{"compound": "sinoite (Si2N2O)", "system": "nitrogen-site carbon complexed with nitrogen-site carbon, charge -1, spin 1/2, about C1 symmetry, nucleus: Si with 1 O at 1.64 Å, 2 N at 1.74 to 1.75 Å and 1 C at 1.76 Å, 4.47 Å from the atom with the most spin", "method": "hybrid DFT (HSE06)", "remark": "the isotropic part lacks core polarization", "²⁹Si HFC A_xx (principal value of smallest magnitude) [MHz]": -13.9, "median-magnitude eigenvalue of A(²⁹Si) [MHz]": -14.8, "²⁹Si HF tensor principal value A_ii (largest in magnitude) [MHz]": -23.0}
{"compound": "c-Si", "system": "gold on a lattice site complexed with bismuth on a lattice site, charge -1, spin 1/2, about C1 symmetry, nucleus: Si with 4 Si at 2.32 to 2.36 Å, 6.08 Å from the atom with the most spin", "method": "hybrid DFT (HSE06)", "remark": "the isotropic part lacks core polarization", "²⁹Si HFC A_xx (principal value of smallest magnitude) [MHz]": -17.1, "median-magnitude eigenvalue of A(²⁹Si) [MHz]": -17.3, "²⁹Si HF tensor principal value A_ii (largest in magnitude) [MHz]": -25.7}
{"compound": "4H-SiC", "space_group": "P63mc, hexagonal", "system": "silicon-site boron complexed with silicon-site vanadium, 4H polytype, charge -1, spin 1/2, on the hexagonal site of Si and the quasi-cubic site of Si, about C1 symmetry, nucleus: Si with 4 C at 1.87 to 1.90 Å, 3.2 Å from the atom with the most spin", "method": "hybrid DFT (HSE06)", "remark": "the isotropic part lacks core polarization", "²⁹Si HFC A_xx (principal value of smallest magnitude) [MHz]": -24.0, "median-magnitude eigenvalue of A(²⁹Si) [MHz]": -24.2, "²⁹Si HF tensor principal value A_ii (largest in magnitude) [MHz]": -29.4}
{"compound": "α-quartz SiO2", "space_group": "P3221", "system": "C on Si's site next to Hf on Si's site, charge +1, spin 1/2, about C1 symmetry, nucleus: Si with 4 O at 1.60 to 1.62 Å, 3.38 Å from the atom with the most spin", "method": "hybrid DFT (HSE06)", "remark": "the isotropic part lacks core polarization", "²⁹Si HFC A_xx (principal value of smallest magnitude) [MHz]": 0.28, "median-magnitude eigenvalue of A(²⁹Si) [MHz]": 1.78, "²⁹Si HF tensor principal value A_ii (largest in magnitude) [MHz]": 1.92}
{"compound": "β-Si3N4", "space_group": "P63/m, hexagonal", "system": "nitrogen-site oxygen complexed with antisite silicon on the nitrogen sublattice, charge -1, spin 1/2, on the N site with 3 Si at a mean 1.74 Å and the N site with 3 Si at a mean 1.74 Å, about C1 symmetry, nucleus: Si with 3 Si at 2.17 to 2.19 Å, part of the defect, 2.54 Å from the atom with the most spin", "method": "hybrid DFT (HSE06)", "remark": "the isotropic part lacks core polarization", "²⁹Si HFC A_xx (principal value of smallest magnitude) [MHz]": -122, "median-magnitude eigenvalue of A(²⁹Si) [MHz]": -146, "²⁹Si HF tensor principal value A_ii (largest in magnitude) [MHz]": -153}
{"compound": "zinc-blende Si0.5Ge0.5", "system": "interstitial vanadium atom, an ordered alloy, charge 0, spin 1/2, about C3v symmetry, nucleus: Si with 4 Ge at 2.38 to 2.42 Å and 1 V at 2.53 Å, 2.53 Å from the atom with the most spin", "method": "hybrid DFT (HSE06)", "remark": "the ground state is unsure; the isotropic part lacks core polarization", "²⁹Si HFC A_xx (principal value of smallest magnitude) [MHz]": 40.8, "median-magnitude eigenvalue of A(²⁹Si) [MHz]": 40.8, "²⁹Si HF tensor principal value A_ii (largest in magnitude) [MHz]": 41.7}
{"compound": "ZrSiO4", "space_group": "I41/amd", "system": "Al on Si's site next to F on O's site, charge -1, spin 1/2, about Cs symmetry, nucleus: Si with 4 O at 1.61 to 1.63 Å, 3.67 Å from the atom with the most spin, mean of 2 alike", "method": "hybrid DFT (HSE06)", "remark": "the isotropic part lacks core polarization", "²⁹Si HFC A_xx (principal value of smallest magnitude) [MHz]": 0.08, "median-magnitude eigenvalue of A(²⁹Si) [MHz]": 0.85, "²⁹Si HF tensor principal value A_ii (largest in magnitude) [MHz]": -1.34}